Task: estimate the GGA-PBEsol result for zinc-blende Si0.5Ge0.5 (F-43m) (-1% isotropic strain within the (001) plane).
Answer: compression modulus 86 GPa

Q: What does GGA-PBEsol give for TiAlCu2 (P4mm)?
A: The DOS near E_F (about ±0.2 eV) is 0.627 states/eV per atom, the mean Fermi velocity ⟨v_F⟩ is 3.760 10⁵ m/s, the shear modulus (VRH average) is 45.66 GPa, the VRH-averaged elastic modulus E is 123.5 GPa, the single-crystal elastic constant C11 is 166.8 GPa and the single-crystal elastic constant C12 is 122.4 GPa.